With r²SCAN ΔSCF, we obtain for an O atom (bonded to 2 Si at 1.59 to 1.66 Å with an angle of 166°; 2.2 Å from the defect's centre; 4.0 Å into the amorphous SiO2 from the electrode's outer plane) at an O vacancy (2.0 Å into the amorphous SiO2 from the electrode's outer plane) in a stack of a-HfO2/a-SiO2 capacitor with TiN(001) top and bottom electrodes and an extra 1.7 O atoms per nm² (remark: atoms' shifts narrowly missed their lab check; one small model of the interface; the stack has a lower, rebuilt form; the oxide's binding energies are probably too high) an O 1s BE (vs. EF, calibrated to one measured line) of 531.62 eV.
Calculations on a surface O atom (bonded to Si, and to Sb of the adsorbate; 0.4 Å below the adsorbate-free surface's top heavy atom) beside the adsorbed product of the step O-SbCl2* + Se(SiMe3)2 → O-SbCl(Se(SiMe3))* + SiMe3Cl (earlier: SbCl3 binds at O-H and loses Cl as HCl) on (101) surface of α-cristobalite SiO2 with a single-silanol density of 4.9 nm⁻² (coverage 0.61 per nm²) with HSE06 ΔSCF on r²SCAN+rVV10 geometries (remark: its lab check passed, but had no case like this; the product may have lower forms; less sure, as electrons probably drifted into a level that the hole pulls down) yield a BE(O 1s) relative to E_vac of the surface prior to adsorption (single-line experimental calibration) of 536.75 eV and a XPS chemical shift of O 1s from the substrate component of -1.20 eV.
Calculations on a surface O atom (bonded to Ge, and to Ti of the adsorbate; level with the adsorbate-free surface's top heavy atom) beside the adsorbed product of the step O-H* + TiCl4 → O-TiCl3* + HCl on Ge(100)-(2×1), with one OH and one H on each dimer, and every OH on the same side of the row (coverage 0.78 per nm²) with HSE06 ΔSCF on r²SCAN+rVV10 geometries (remark: its lab check passed, but had no case like this; the product may have lower forms) yield a BE(O 1s) relative to E_vac of the surface prior to adsorption (single-line experimental calibration) of 535.85 eV.
With r²SCAN ΔSCF on r²SCAN+rVV10 geometries, we obtain for a surface O atom (bonded to 2 H and Hf; donating an H bond to O; 1.2 Å below the adsorbate-free surface's top heavy atom) beside reacted GeCl4 (split into Cl3Ge (on O) and Cl (on Hf)) on amorphous HfO2 with 6.7 OH per nm² (coverage 0.84 per nm²) (remark: its lab check passed, but had no case like this; one small patch, and a learned potential made the glass; other products may be lower) a BE(O 1s) relative to E_vac of the surface prior to adsorption (single-line experimental calibration) of 538.10 eV, a XPS chemical shift of O 1s from the substrate component of 3.75 eV, an initial-state O 1s chemical shift referenced to the substrate signal of 2.09 eV and a final-state term of ΔEB(O 1s) relative to the substrate peak of 1.66 eV.
Calculations on a surface O atom (bonded to Ta, and to Ta of the adsorbate; 2.1 Å below the adsorbate-free surface's top heavy atom) beside the adsorbed product of the step O-H* + O-Ta(NtBu)(NEt2)2* → (O)2Ta(NtBu)(NEt2)* + HNEt2 (earlier: Ta(NtBu)(NEt2)3 binds at O-H and loses NEt2 as HNEt2) on amorphous Ta2O5 with 4.7 OH groups/nm² (coverage 0.79 per nm²) with r²SCAN ΔSCF on r²SCAN+rVV10 geometries (remark: its lab check passed, but had no case like this; one small patch, and a learned potential made the glass; the surface is metastable, as it has a lower form; the product may have lower forms) yield a BE(O 1s) relative to E_vac of the surface prior to adsorption (single-line experimental calibration) of 534.44 eV, a XPS chemical shift of O 1s from the substrate component of -0.79 eV, an initial-state O 1s chemical shift referenced to the substrate signal of -0.66 eV and a final-state term of ΔEB(O 1s) relative to the substrate peak of -0.13 eV.
Calculations on a surface O atom (bonded to H and Al, and to Hf of the adsorbate; accepting an H bond from O; level with the adsorbate-free surface's top heavy atom) beside intact adsorbed HfCl4 on OH-terminated α-Al2O3(1-102) with terminal and bridging OH densities of 4.1 and 4.1 nm⁻², respectively (coverage 0.82 per nm²) with r²SCAN ΔSCF on r²SCAN+rVV10 geometries (remark: its lab check passed, but had no case like this; a bond of the surface opens) yield a BE(O 1s) relative to E_vac of the surface prior to adsorption (single-line experimental calibration) of 536.86 eV, a XPS chemical shift of O 1s from the substrate component of 1.04 eV, an initial-state O 1s chemical shift referenced to the substrate signal of 0.67 eV and a final-state term of ΔEB(O 1s) relative to the substrate peak of 0.37 eV.
Calculations on an O atom (bonded to H and C; donating an H bond to O) of intact adsorbed EtCOOH on hydroxylated m-ZrO2(-111) slab with 4.5 bridge-bonded OH per nm² of surface (coverage 0.75 per nm²) with r²SCAN ΔSCF on r²SCAN+rVV10 geometries (remark: its lab check passed, but had no case like this; at best metastable, as a reacted form is lower; a bond of the surface opens) yield a BE(O 1s) relative to E_vac of the surface prior to adsorption (single-line experimental calibration) of 537.49 eV, a XPS chemical shift of O 1s from the substrate component of 2.83 eV, an initial-state O 1s chemical shift referenced to the substrate signal of 1.33 eV and a final-state term of ΔEB(O 1s) relative to the substrate peak of 1.50 eV.
Calculations on an O atom (bonded to C, and to Ti of the surface) of intact adsorbed CoCp(CO)2 on clean (101) face of TiO2 in the anatase structure (coverage 0.86 per nm²) with HSE06 ΔSCF on r²SCAN+rVV10 geometries (remark: its lab check passed, but had no case like this) yield a BE(O 1s) relative to E_vac of the surface prior to adsorption (single-line experimental calibration) of 538.97 eV and a XPS chemical shift of O 1s from the substrate component of 3.33 eV.
With RPBE ΔSCF on r²SCAN+rVV10 geometries, we obtain for an O atom (in C11H10Co2O5; bonded to C; one of 5 alike) of the adsorbed product of the step CCTBA → CO* + C11H10Co2O5* (CCTBA dissociates at its Co-C bond) on clean Al(111) (coverage 0.91 per nm²) (remark: its lab check passed, but had no case like this; the product may have lower forms) an O 1s binding energy (referenced to the Fermi level, calibrated to one measured line) of 532.82 eV.
Calculations on an O atom (bonded to 2 Al at 1.80 to 1.95 Å and 1 Ta at 2.12 Å; 1.9 Å into the amorphous Al2O3 from the electrode's outer plane) in a stack of amorphous Al2O3 between TaN(001) electrodes with PBEsol ΔSCF on r²SCAN geometries (remark: atoms' shifts narrowly missed their lab check; one small model of the interface; the stack has a lower, rebuilt form; the oxide's binding energies are probably too high) yield an O 1s BE (vs. EF, calibrated to one measured line) of 531.58 eV.
Calculations on a surface O atom (bonded to 3 Y, and to Zn of the adsorbate; 0.4 Å below the adsorbate-free surface's top heavy atom) beside the adsorbed product of the step O-H* + ZnEt2 → O-ZnEt* + C2H6 on hydroxyl-terminated bixbyite Y2O3(111) with 3.1 bridging OH groups per square nanometer (coverage 0.52 per nm²) with PBEsol ΔSCF on r²SCAN+rVV10 geometries (remark: its lab check passed, but had no case like this; the product may have lower forms) yield a BE(O 1s) relative to E_vac of the surface prior to adsorption (single-line experimental calibration) of 533.17 eV and a XPS chemical shift of O 1s from the substrate component of 0.03 eV.
Calculations on an O atom (bonded to C, and to Ga of the surface) of intact adsorbed acetic acid on In0.5Ga0.5As(110) (clean surface) (coverage 0.69 per nm²) with r²SCAN ΔSCF on r²SCAN+rVV10 geometries (remark: its lab check passed, but had no case like this; the alloy is an ordered stand-in; less sure, as electrons probably drifted into a level that the hole pulls down) yield a BE(O 1s) relative to E_vac of the surface prior to adsorption (single-line experimental calibration) of 537.70 eV.